Computed values

- reduced-density amorphous InGaZnO4 (ρ = 4.75 g cm⁻³), 9 O atoms (those within 4 Å of the defect) at an O vacancy holding one H (charge -1; as H on metal; the missing O was bonded to 1 Ga and 2 Zn; nearest metals Ga at 1.8 Å, Zn at 2.3 Å, Zn at 2.7 Å, In at 3.1 Å and Ga at 3.8 Å): r²SCAN (remark: not checked against measurements; a learned potential made the glass; metals trap two of the electrons, and in HSE06 such forms are almost never as stable as charge +1; without the cell's charged background, about 0.2 eV higher per unit of positive charge) average initial-state O 1s core-level binding energy shift relative to the same atoms in the defect-free structure -0.03 eV